Simulation summary

1. 4H-SiC [P63mc], Mg on C's site, 4H polytype, quasi-cubic (k) C site, charge +2, 2 unpaired electrons, Mg relaxed off the site: DFT-r2SCAN shortest Mg–Si distance among the neighbors of Mg and of its initial site 2.28 angstrom, Mg–Si stretching force constant for the nearest Si among the neighbors of Mg and of its initial site 11.6 eV/Å², length of each of the 2nd through 4th shortest Mg–Si contacts, counting neighbors of Mg and of its unrelaxed position 2.43 angstrom, Mg–Si bond-stretching force constant (2nd to 4th closest Si atoms among the neighbours of Mg and of its original site) 7.8 eV/Å²